Simulation summary

According to r2SCAN+U, Sr<sub>4</sub>Ca<sub>3</sub>MnO<sub>8</sub> (strontium calcium manganese oxide) [R-3m, rhombohedral] has a mean Bader charge (Sr) of 1.51 e, a mean Bader charge (Ca) of 1.54 e, a mean Bader charge (Mn) of 1.44 e and a mean Bader charge (O) of -1.51 e.
At the r2SCAN+U level, Cs2NaNpF6 [Fm-3m] shows a magnetic moment of 0.4 μB per atom.
According to r2SCAN+U+rVV10, Tl<sub>2</sub>CrUCl<sub>8</sub> (thallium chromium uranium chloride) [P-1, triclinic] has an electron mass (at 16° from c) of 11 m_e and an electron mass (at 13° from b) of 37 m_e.
According to r²SCAN, Y<sub>2</sub>NbIr<sub>4</sub>Ga<sub>3</sub> intermetallic [P-4m2, tetragonal] has a nearest neighbours (Ir–Ga) of 2.48 Å, a nearest neighbours (Nb–Ir) of 2.56 Å and a nearest neighbours (Y–Ga) of 3.12 Å.
When Au2Al (γ) is measured, the formation enthalpy is -104.7 kJ/mol. According to r²SCAN, Au<sub>2</sub>Al intermetallic [Pnma, orthorhombic] has a formation energy of -0.3 eV per atom.
According to r²SCAN, Mg<sub>2</sub>CuGa<sub>8</sub> intermetallic [P4/mmm, tetragonal] has a states at the Fermi level of 0.35 per eV per atom.
According to r²SCAN, TaPaTl₂O₆ [No. 225] has a nearest neighbours (Ta–O) of 2.00 Å, a nearest neighbours (Pa–O) of 2.20 Å and a nearest neighbours (Tl–O) of 2.98 Å.
According to r²SCAN, lutetium(III) sulfide [Pnma, orthorhombic] has an electron effective mass of 0.44 electron masses.
At the r2SCAN+rVV10 level, bismuth disulfide [P2<sub>1</sub>, monoclinic] shows an electron mass within layers of 0.43 m_e, an electron density of states mass of 0.48 m_e, an effective density of conduction states at 300 K of 8.3e+18 per cm³, a distance to the next conduction band of 1.02 eV, a hole mass of 0.79 m_e and a hole mass within layers of 0.69 m_e.
According to r2SCAN+rVV10 shifted to the HSE06 gap, C<sub>20</sub>H<sub>8</sub>F<sub>10</sub>O<sub>4</sub> [P-1, triclinic] has a refractive index at 589 nm (at 46° from a) of 1.67, a refractive index at 589 nm (at 24° from b) of 1.81 and a refractive index at 589 nm (at 27° from c) of 1.97.
According to r2SCAN+rVV10, Y2BiAs [R-3m] has an elastic constant (C11) of 125 GPa, an elastic constant (C12) of 35.9 GPa, an elastic constant (C13) of 50.6 GPa, an elastic constant (C33) of 116 GPa, an elastic constant (C44) of 60.7 GPa and an elastic constant (C14) of 18.5 GPa.
At the r2SCAN+rVV10 level, SrCoB [P4/nmm] shows a field gradient Vzz (Sr) of -9.06 ×10²¹ V/m², a field gradient's asymmetry (Sr) of 0.00, a quadrupole coupling size (Sr) of 66.8 MHz, a highest NQR line (Sr) of 11.1 MHz, a field gradient Vzz (Co) of 2.09 ×10²¹ V/m² and a field gradient's asymmetry (Co) of 0.00.